ordered Y2AgIn0.5Ga0.5(11-20) slab (R-3m), film 12.8 angstroms in thickness; HSE06 hybrid DFT; work function 3.59 eV
ZnMnAsO (P4mm), neutral As interstitial, 32-atom cell; PBEsol+U (remark: doubtful); density of states within about 0.4 eV of the Fermi level 0.283 states/eV per atom
Bi5La6Sb(010) slab (C2/m), film 20.8 angstroms in thickness; r²SCAN+D4 (remark: doubtful: it includes the strain energy of another functional's geometry); surface energy 1.02 J/m²
ordered BaSe0.5Te0.5(11-20) slab (R-3m), film 19.0 angstroms in thickness; r²SCAN+SOC (remark: doubtful: it includes the strain energy of another functional's geometry); surface energy 0.60 J/m²
O6Se2Ti (R3), Sc dopant on a Ti site (ScTi), substitution level 1/4; HSE06+D3(BJ); computed widest gap near the Fermi level 3.518 eV; computed gap between filled and empty levels 0.000 eV
CuPtSc(100) slab (I4mm), film 8.4 angstroms in thickness; MVS; work function 3.66 eV
In2NNi6(111) slab (Fm-3m), film 13.0 angstroms in thickness; GGA-PBEsol; density of states within about 0.2 eV of the Fermi level 0.756 states/eV per atom
CaGeO3 perovskite (Pnma), In substituting for Ge, 1 in 8; HSE06 hybrid DFT; computed widest gap near the Fermi level 4.017 eV; computed gap between filled and empty levels 0.000 eV